Formula, Space group, Method, Remark, Result
KMgSb, P4/nmm, r²SCAN+rVV10 shifted to the HSE06 gap, -, long-wavelength refractive index 2.69; ion-clamped dielectric constant 7.22; optical constant n at 589 nm 3.17; double refraction at long wavelengths 0.077; birefringence Δn at 589 nm 0.218; energy at which direct absorption first reaches 1 per micrometre 2.15 eV
Pd2Cu5Ag, I4/mmm, r2SCAN meta-GGA, -, ΔE_f -0.04 eV per atom
Nd2Cu(SO4)2(TeO3)2, P-1, HSE06 hybrid DFT, 4f levels left out, calculated bandgap 4.36 eV
Ba8Al10O5(BO3)12, P-1, r2SCAN meta-GGA, -, rigidity modulus 37.2 GPa; elastic modulus 95.4 GPa; Poisson ratio (ν) 0.28; density 3.85 g/cm3; K 72.3 GPa; elastic anisotropy index Aᵁ 0.69